Computed values

At the DFT (r2SCAN) level, Sr substituting for Si (Sr_Si) in Si2CN4 (space group Aea2) (remark: this charge state isn't settled) shows a distance from the Sr atom to its nearest neighbour, N (charge +4) of 2.54 Å, a displacement of the Sr atom from the lattice site (charge +4) of 2.97 Å, a distance from the Sr atom to its nearest neighbour, N (charge +2) of 2.44 Å, a displacement of the Sr atom from the lattice site (charge +2) of 2.48 Å, a distance from the Sr atom to its nearest neighbour, N (charge -1) of 2.38 Å and a displacement of the Sr atom from the lattice site (charge -1) of 1.34 Å.